* Mg3CdO4 in Cmmm: GGA-PBEsol volume 10.4 Å³ per atom
* InNbTi in I4mm: PET-OMat-S (machine-learned potential) volume 19.1 Å³ per atom
* WTaGe in P4/nmm: r²SCAN+SOC volume 16.4 Å³ per atom
* BiGaS4 in Cmmm: SevenNet-l3i5 (machine-learned potential) volume 23.3 Å³ per atom